Simulation summary

formula & space group & functional & remark & density [g/cm³] \\
\hline
BaSr11 & P4/mmm & DFT-r2SCAN & - & 2.62 \\
Pt$_5$NiAs & P4/mmm & DFT-r2SCAN & - & 16.9 \\
Cu$_2$Ag$_4$F$_9$ & C2/c & DFT-r2SCAN & - & 5.78 \\
BaAg2SeS & I4cm & r2SCAN+rVV10 & - & 5.73 \\
Ca2Pt4AgSn3 & P-4m2 & DFT-r2SCAN & elastically unstable & 10.2 \\
Hf$_4$C$_2$S & R$\bar{3}$m & DFT-r2SCAN & - & 11.7 \\
TiBi$_3$O$_7$ & C222$_1$ & DFT-r2SCAN & - & 8.48 \\
Ga$_3$Sr$_2$Si & P$\bar{6}$m2 & DFT-r2SCAN & - & 4.61 \\